PET-OMat-S (machine-learned potential) run on C1 Ge1 [R-3m, No. 166] finished: cell volume per atom = 12.6 Å³/atom
LDA run on Ge1 Sb2 Te4 [R3m, No. 160] finished: cell volume per atom = 29.9 Å³/atom
PBEsol run on In2GaP2As [Imm2] finished: cell volume per atom = 24.4 Å³/atom
PBEsol run on Sr3HfNb2O9 [Cmmm] finished: cell volume per atom = 13.2 Å³/atom
PET-OMat-S (machine-learned potential) run on C1 N2 Ti2 Zr1 [I4mm, No. 107] finished: cell volume per atom = 10.8 Å³/atom
SevenNet-0 (machine-learned potential) run on Ag-Au-Cu-Al compound AgAuCu3Al5 [Cm, No. 8] finished: cell volume per atom = 15.5 Å³/atom
PBE run on orthorhombic perovskite CaZrS3 finished: cell volume per atom = 22.4 Å³/atom
PET-OMat-S (machine-learned potential) run on Co-Al compound CoAl2 [I4/mmm, No. 139] finished: cell volume per atom = 12.9 Å³/atom
LDA run on Ge2 La1 Nb1 O8 [I-4m2, No. 119] finished: cell volume per atom = 12.3 Å³/atom
MACE-MPA-0 (machine-learned potential) run on Al3InSb4 (aluminum indium antimonide) [P-43m, No. 215] finished: cell volume per atom = 31.3 Å³/atom
PBEsol run on YAgTi2O6 (yttrium silver titanium oxide) [Pmn2_1, No. 31] finished: cell volume per atom = 11.1 Å³/atom
PET-OMAD-S (machine-learned potential) run on WMo6 [C2/m] finished: cell volume per atom = 15.4 Å³/atom